- neutral Cu atom interacting with a neutral Sr atom in vacuum, lowest state found, referenced to the free atoms: scalar-relativistic PBE0 (remark: not checked against measurements) interaction energy (1.2 Å apart) 46.32 eV, interaction energy (1.3 Å apart) 29.85 eV, interaction energy (1.4 Å apart) 19.33 eV, interaction energy (1.5 Å apart) 12.62 eV, interaction energy (1.6 Å apart) 8.268 eV, interaction energy (1.8 Å apart) 3.395 eV
- alpha-diniobium carbide (Pnma, No. 62), relaxed using the r2SCAN functional, b the shortest axis and a the longest: PBEsol + Boltzmann transport with a constant mean free path (remark: the same calculation in r2SCAN missed its lab check) ordinary weak-field Hall coefficient at 295 K (negative if electron-like) (field along a) -10.6 ×10⁻¹⁰ m³/C, ordinary weak-field Hall coefficient at 295 K (negative if electron-like) (field along b) -23.8 ×10⁻¹⁰ m³/C, ordinary weak-field Hall coefficient at 295 K (negative if electron-like) (field along c) -9.25 ×10⁻¹⁰ m³/C, ordinary weak-field Hall coefficient at 295 K (negative if electron-like) (averaged over directions) -14.6 ×10⁻¹⁰ m³/C
- non-crystalline HfO2 with 6.7 surface OH groups per square nanometer, reaction Ru(tmm)(CO)3 → Ru(tmm)(CO)2* + CO (Ru(tmm)(CO)3 = tricarbonyl(trimethylenemethane)ruthenium) at a full inhibitor layer of bis(dimethylamino)dimethylsilane (bound by SiMe2(NMe2)2 + H* → SiC4H12N* + C2H7N; 1.7 per nm²), A = 1.19 nm², P = 10 Pa: transition-state theory on ωB97M-V//r2SCAN+rVV10 (remark: not checked against measurements; one patch of a glass that a learned potential made; with estimated vibrations) log10 of the net rate per site in s⁻¹, ignoring competing reactions (150 °C) -14.0, log10 of the net rate per site in s⁻¹, ignoring competing reactions (250 °C) -11.4, log10 of the net rate per site in s⁻¹, ignoring competing reactions (350 °C) -9.6
- amorphous form of Ga2O3, O atom (bonded to 3 Ga; to 4 Ga without the defect; 3.31 Å from the defect) at interstitial H (charge +1; as a hydroxyl; nearest metals Ga at 2.4 Å, Ga at 2.5 Å, Ga at 2.6 Å, Ga at 2.7 Å and Ga at 3.2 Å): LAK on r2SCAN geometries (remark: such values missed their lab check; a learned potential made the glass) quadrupole coupling C_Q of ¹⁷O 3.71 MHz